Sr$_{2}$AlO$_{4}$ (space group I4/mmm, #139) by r2SCAN → calculated density 4.91 g cm⁻³, energy above the lowest-energy combination of other phases 60 meV atom⁻¹, cohesive energy (E$_{coh}$) 5.56 eV/atom, total density of states (TDOS) at E$_{F}$ 0.32 per eV per atom
RhIrB (space group Pnma), (201) surface by r2SCAN → γ$_{surf}$ 2.34 J/m2
ErNi₄P₂ (space group P4₂/mnm, no. 136) by phonons alone in PBEsol, at 300 K → electron mean free path at room temperature 4.5 nm
CdTl (space group P4/nmm, #129) by r²SCAN+rVV10 → total magnetic moment per atom 0.00 μB/atom
NiTaO4 (space group I41md), gap: HSE06, wavelength: 201, period: 104, width: 31, height: 156 by r²SCAN with the gap of HSE06, with independent particles → refractive index n of the film at 201 nm 2.42, extinction coefficient k of the film at 201 nm 1.40
Nd2RhCu (space group P21/m) by r2SCAN → plasma energy ħω_p (r2SCAN) 3.97 eV, 300 K resistivity of 8-nm-wide square nanowires calculated with the r²SCAN functional 43.8 uOhm cm, Ziman resistivity ρ$_{e}$-ph at T = 77 K 7.79 uOhm cm, Drude mean free time of electrons at room temperature from the r2SCAN functional 8.5 fs, r2SCAN relative temperature coefficient of the electron-phonon resistivity, d(ln ρ)/dT, at room temperature 0.343 % per K, r2SCAN electrical resistivity anisotropy ratio (max/min) 1.64
Gd$_{3}$AlO$_{6}$ (110) (space group Cmc2$_{1}$, #36) by r2SCAN → γ$_{surf}$ 1.07 J/m2
tetragonal Heusler Rh$_{2}$FeSn by r2SCAN → formation enthalpy -0.38 eV/atom
NbI2Cl2 (space group Immm), temperature: 300 by HSE06+D3 → κ$_{L}$ along c at room temperature (HSE06, phonon BTE) 1.00 W m⁻¹ K⁻¹
TmCuTe$_{2}$ (space group P3m1, #156) by DD-r²SCANH (remark: 4f levels left out) → computed electronic band gap 1.33 eV
TiW (space group Fd$\bar{3}$m, #227) by r2SCAN → calculated density 11.93 g cm⁻³, energy above the lowest-energy combination of other phases 36 meV atom⁻¹, cohesive energy (E$_{coh}$) 6.34 eV/atom, total density of states (TDOS) at E$_{F}$ 1.38 per eV per atom
AgTa$_{2}$Te$_{4}$ (space group Pm, #6) by Boltzmann equation in r²SCAN → mean relative spectral width of the phonon modes at room temperature from Boltzmann transport theory at the r²SCAN level 15.11 %
ThZr$_{2}$Co$_{9}$ (10$\bar{1}$1) (space group R$\bar{3}$m, #166) by r2SCAN → work function 3.27 eV
CeV$_{2}$O$_{5}$ (101) (space group Pbam, #55) by r2SCAN → work function 3.41 eV
Cu3SiS4 (space group Pmn21) by r2SCAN → B$_{0}$ 89 GPa
Ba$_{2}$CaCu$_{2}$HgO$_{6}$ (Hg1212), (101) surface by r2SCAN → ionization energy 3.68 eV
CaSnGeO$_{5}$ (space group P$\bar{1}$, #2) by r2SCAN → calculated density 5.06 g cm⁻³, energy above the lowest-energy combination of other phases -17 meV atom⁻¹, cohesive energy (E$_{coh}$) 5.23 eV/atom
Y$_{2}$Ti$_{2}$O$_{7}$ (101) (space group P2$_{1}$/c, #14) by r2SCAN → γ$_{surf}$ 1.11 J/m2
Y$_{2}$TeS$_{2}$ (space group Immm, #71) by strained cells' levels (r²SCAN, without spin-orbit coupling) → conduction-band deformation potential 3.9 eV
wurtzite MgTe (space group P6$_{3}$mc, #186) by at 0 K, r²SCAN+rVV10 → largest clamped electro-optic coefficient 0.65 pm/V, maximum clamped electro-optic figure of merit n³r 7.3 pm/V, highest ratio of constant-strain n³r to relative permittivity along the field 0.97 pm/V
Cu8Be (space group I4/mmm), spin-orbit: if heavy by r2SCAN → ρ(300 K) for 8 nm × 8 nm wire (r2SCAN, SOC-corrected where applicable) 10.5 uOhm cm
pyrochlore La$_{2}$Hf$_{2}$O$_{7}$ (110) (space group Fd$\bar{3}$m, #227) by r2SCAN → γ$_{surf}$ 1.23 J/m2
CdBe$_{2}$Se$_{3}$ (space group Fdd2, #43) by r²SCAN+rVV10 → lattice thermal conductivity along the most conductive direction at room temperature (BTE, r2SCAN) 6.85 W m⁻¹ K⁻¹
Heusler Rh$_{2}$MnGe by r2SCAN → elastic shear modulus 65 GPa, E 178 GPa
Sc3ReO (space group C2/m), (10-2) surface by r2SCAN → work function 3.07 eV
Zn2TeS (space group R3m) by r²SCAN+rVV10 → B$_{0}$ 62 GPa
BaLu$_{2}$O$_{4}$ (space group Pnma, #62) by DD-r²SCANH with spin-orbit coupling → computed electronic band gap 5.71 eV
Bi$_{2}$TeO$_{6}$ (space group Cmce, #64) by HSE06 → computed direct band gap 2.86 eV
MnCoP (space group Pnma), (210) surface by r2SCAN → work function 4.52 eV
BeZnSi$_{2}$P$_{4}$ (space group I$\bar{4}$, #82) by derived from AMSET without the carriers' screening of phonons (r²SCAN's bands fitted to HSE06's, with spin-orbit coupling), and from the phonons' Boltzmann equation (r²SCAN) → peak n-type ZT at 600 K with the lattice thermal conductivity scaled from 300 K 0.156
Ir2BrCl5 (space group Cm), (11-2) surface by r2SCAN → γ$_{surf}$ 0.37 J/m2
cubic Na$_{3}$SbSe$_{4}$ by perturbation theory (r²SCAN) → electronic dielectric constant supplied to AMSET 5.4